Calculated properties

| formula | system | theory | remark | Ir-Ir bond length (min) [Å] | largest bonded Ir–Ir distance [Å] | d(Ir–C_ads) [Å] |
|---|---|---|---|---|---|---|
| bare Ir(111) surface | surface Ir atom (bonded to 9 Ir, and to C of the adsorbate; 0.1 Å above the adsorbate-free surface's top heavy atom) beside the adsorbed product of the step OMe* → H2C=O* + H* (earlier: OMe is adsorbed alone), θ = 0.98 nm⁻² | r2SCAN+rVV10 | the product may have lower forms | 2.69 | 2.76 | 2.08 |